formula; space group; case; method; remark; result
(101̄0) Hf₆NiSe₂ surface; P6̄2m; thickness t = 6.3 Å; r2SCAN; -; computed band gap 0.00 eV
YIrGe; Pnma; -; HSE06; -; electronic density of states near the Fermi level (within about 0.4 eV) 0.252 states/eV per atom
(1 0 0) ordered PbSe₀.₇₅Te₀.₂₅ surface; Imm2; thickness t = 15.5 Å; rMS-RPBEl; -; CBM depth below vacuum 3.72 eV
Na₂TlPO₄; I4̄2m; S_O center, 1 out of 16; r2SCAN; -; "unit-cell edge length a 5.683 Å; c 7.477 Å; mean nearest-neighbor distance dNN of the dopant site 2.070 Å; relative change in volume per atom 4.166 %"
elpasolite Cs₂NaYCl₆; -; V_Cs⁰ center, 30-atom host supercell, chemical potentials taken from the elemental phases; PBEsol; -; defect formation energy 5.61 eV
CeGaO₃; R3̄c; -; MVS; -; net magnetic moment μ 0.20 μB per atom
3R graphite (C); -; Li_C center, 1 out of 64; HSE06; doubtful; computed HOMO-LUMO energy gap ΔEHL 0.067 eV
CsCl-type RhIn; Pm-3m; Ta substituting for Rh, 12.5% Ta; r2SCAN; -; "unit-cell edge length a 3.231 Å; avg. dopant–NN distance (8 neighbors) 2.845 Å; relative change in volume per atom 2.498 %"
HfZr₃W₄Ag₄; I4mm; -; PET-OMat-S (machine-learned potential); -; E_form -0.02 eV atom⁻¹
HfCrAl₄; Pmma; Sc_Hf center, Sc doping level: 25%; HSE06; -; "electronic density of states near the Fermi level (within about 0.4 eV) 0.385 states/eV per atom; degree of spin polarisation around EF -20.10 %; net spin magnetic moment per cell 9.508 μB; largest local spin magnetic moment μ_spin 3.104 μB"
TaFe₄Zn; F4̄3m; Sc_Ta center, 1 out of 4; PBEsol+DMFT; -; "maximum dynamically screened moment of a d shell in the paramagnetic state 1.125 μB; instantaneous d-shell moment (maximum over sites) 2.054 μB"
(1 1 0) Ca₂PtAu surface; P4/mmm; thickness t = 5.0 Å; optB88-vdW; doubtful; electronic density of states near the Fermi level (within about 0.2 eV) 0.391 states/eV per atom
(0 1 0) Cs₂SnHg₂Te₄ surface; C2/m; thickness t = 9.4 Å; r2SCAN; -; computed band gap 0.97 eV
(1 0 0) BaRhIrSn₂ surface; P4/nmm; thickness t = 4.6 Å; HSE06; doubtful: it includes the strain energy of another functional's geometry; specific surface energy 0.82 J m-2
TiOBr; Pmmn; Se_Br center, 1 out of 8; TM; doubtful: it includes the strain energy of another functional's geometry; substitutional energy 0.86 eV
TiAu₃Zn₂; P4/mmm; -; PBEsol; -; net magnetic moment μ 0.11 μB per atom
(101̄0) V₃Mo₃Si₂ surface; R32; thickness t = 9.7 Å; r2SCAN; -; computed band gap 0.00 eV
Mg₂Pt₉Sn; P4/mmm; V_Pt⁰ center (site 3 of 4), supercell of 24 atoms; HSE06; -; electronic density of states near the Fermi level (within about 0.4 eV) 0.542 states/eV per atom
(1 1 0) Pb₃SnS₂Se₂ surface; P4/mmm; thickness t = 8.9 Å; LDA; doubtful: it includes the strain energy of another functional's geometry; specific surface energy 0.44 J m-2
Cd₄HgSSe₄; Imm2; -; HISS; -; "computed smallest direct gap 1.559 eV; mh* (harmonic average over directions) 0.323 m₀"
Ba₂YS₃; P3̄m1; -; LDA; doubtful: it includes the strain energy of another functional's geometry; E_form -2.33 eV atom⁻¹
In₄SiGeS₂Te₄; Amm2; -; LDA; -; electronic density of states near the Fermi level (within about 0.4 eV) 0.391 states/eV per atom
scheelite-type SrMoO₄; I4₁/a; Al_Mo center, 1 out of 4; HSE06; -; "computed widest gap in the density of states around EF 2.146 eV; computed HOMO-LUMO energy gap ΔEHL 1.011 eV; net spin magnetic moment per cell 3 μB; largest local spin magnetic moment μ_spin 0.597 μB"
Co₂AuSi₄; R3̄m; Ag_Au center, 1 out of 4; r2SCAN+SOC; -; substitutional energy 0.61 eV
NbMo₃S₃Se₅; Cm; Bi_S center (next to 2 Mo and 1 Nb), 1 out of 6; r2SCAN+D3(BJ); -; substitutional energy 2.37 eV
Mg₃YCu₈; P1; V_Mg⁰ center (next to 12 Cu, 1 Mg and 3 Y), supercell of 36 atoms; r2SCAN; -; electronic density of states near the Fermi level (within about 0.4 eV) 0.450 states/eV per atom
YNiAl₄Ge₂; R3̄m; -; SevenNet-0 (machine-learned potential); -; lowest Γ-point phonon frequency excluding acoustic modes (imaginary reported as negative) 66.21 1/cm
La2OS2; -; (010) film, about 8 Å thick (on the ordered crystal's own axes); PBEsol+D3(BJ); -; VBM depth below vacuum 4.78 eV
Ni₃Sb; Pm3̄n; V_Ni⁰ center, supercell of 32 atoms; r2SCAN+rVV10; doubtful: the average over energy may be far from the value at the Fermi level itself, and can even change the other way; electronic density of states near the Fermi level (within about 0.4 eV) 1.044 states/eV per atom
Hf3Cr3AsP2; P-62m; -; r2SCAN; -; cell volume per atom 14.6 Å3/atom
USeO₅; P2₁/m; atomically thin sheet, 1 monolayer; r2SCAN+D3(BJ); -; VBM depth below vacuum 7.58 eV
SrMg4; I4/m; (001) surface, 10.6 Å film; HSE06; -; computed band gap 0.00 eV